{"formula": "ordered Cd₀.₈Zn₀.₂Se₀.₂Te₀.₈", "sg": "I4̄m2", "case": "(100) face, t_film = 6.7 Å", "xc": "r²SCAN+SOC", "remark": "doubtful: it includes the strain energy of another functional's geometry", "surface energy [J/m2]": 0.31}